Simulation summary

Compound  Symmetry  Theory  AFQMC cohesive energy [eV atom⁻¹]  Relative correlation contribution to the cohesive energy [%]  observed
ZnMoS4  I-4  AFQMC on cohesion (with the RPA's size correction)  3.75  66  -
monoclinic Mg3GaN3  P2/m  AFQMC on cohesion (with the RPA's size correction)  4.00  44  -
ilmenite cadmium metastannate  R-3  AFQMC on cohesion (with the RPA's size correction)  4.23  47  -
Sc4ZrO2N4  C2/m  AFQMC on cohesion (with the RPA's size correction)  6.76  37  -
rhombohedral MgMo2N4  R-3m  AFQMC on cohesion (with the RPA's size correction)  5.67  72  -
CsAlTe2  C2/c  AFQMC on cohesion (with the RPA's size correction)  3.28  38  -
monoclinic ZrSeS  P21/m  AFQMC on cohesion (with the RPA's size correction)  5.61  37  -
tetragonal Li3CuTe2  P-4m2  AFQMC on cohesion (with the RPA's size correction)  3.14  38  -
tetragonal NaMg2AlS4  I-4  AFQMC on cohesion (with the RPA's size correction)  4.02  29  -
rhombohedral Ag2GaIO6  R3  AFQMC on cohesion (with the RPA's size correction)  3.37  64  -
monoclinic SrCd2Te2O7  C2  AFQMC on cohesion (with the RPA's size correction)  3.86  54  -
ZnMoO4  P2/c  AFQMC on cohesion (with the RPA's size correction)  5.04  56  -
tetragonal NaLiHgO2  P4/nmm  AFQMC on cohesion (with the RPA's size correction)  3.02  49  -
rhombohedral CaAl2P2Te  R3m  AFQMC on cohesion (with the RPA's size correction)  3.96  39  -
LiBe4P3  I-4m2  AFQMC on cohesion (with the RPA's size correction)  3.73  36  -
orthorhombic SrZrNSF  Pmmn  AFQMC on cohesion (with the RPA's size correction)  6.04  32  -
orthorhombic SrCaS2  Pmmn  AFQMC on cohesion (with the RPA's size correction)  4.85  27  -
Rb2HgP  R-3m  AFQMC on cohesion (with the RPA's size correction)  1.75  68  -
cubic cesium selenide  Fm-3m  AFQMC on cohesion (with the RPA's size correction)  2.64  39  Cs2Se (phase not stated): cohesive energy = 2.85 eV per atom (heats of formation)
orthorhombic BeCN2  Pnma  AFQMC on cohesion (with the RPA's size correction)  5.69  36  -
orthorhombic LiPN2  Pna21  AFQMC on cohesion (with the RPA's size correction)  4.66  45  -
rhombohedral scandium aluminate  R3c  AFQMC on cohesion (with the RPA's size correction)  6.71  30  -
rhombohedral LiYTeS  R3m  AFQMC on cohesion (with the RPA's size correction)  4.67  30  -
monoclinic boron carbide  Cm  AFQMC on cohesion (with the RPA's size correction)  6.43  26  B4C (R-3m): cohesive energy = 3020 kJ/mol
monoclinic Li3CuBeS3  Cm  AFQMC on cohesion (with the RPA's size correction)  3.81  34  -
trigonal LiBe2AlO4  P3m1  AFQMC on cohesion (with the RPA's size correction)  5.92  27  -
trigonal MgBeTe2  P3m1  AFQMC on cohesion (with the RPA's size correction)  3.11  38  -
cubic Ba2ZrTiO6  Fm-3m  AFQMC on cohesion (with the RPA's size correction)  6.65  37  -
rhombohedral MgBe4CN2  R-3m  AFQMC on cohesion (with the RPA's size correction)  4.98  31  -
hexagonal beryllium nitride  -  AFQMC on cohesion (with the RPA's size correction)  5.25  30  -
tetragonal magnesium metaborate  I-4  AFQMC on cohesion (with the RPA's size correction)  6.30  28  -
SrTiF6  I4/m  AFQMC on cohesion (with the RPA's size correction)  5.26  28  -